r2SCAN+rVV10 gives Ca_Ga substitutional defect at the 180° DW on (10-10) in wz-GaN (zigzag-type IDB*, defect charge state -1, defect coverage of one per 99 Å² of wall) a minimum Ca bond length at the lowest-energy domain-wall site of 2.19 Å, a Bader charge of Ca at its most stable site at the domain wall of 1.44 e, a smallest Ca bond length, lower-energy domain of 2.21 Å and a Bader charge on Ca in the energetically favored domain of 1.43 e.